rhombohedral Mg₂HfZrO₆ (No. 146)
functional: DFT (PBEsol)
remark: doubtful: it includes the strain energy of another functional's geometry
mixing enthalpy with respect to R-3 MgHfO₃ and R-3 MgZrO₃: 0.049 meV/atom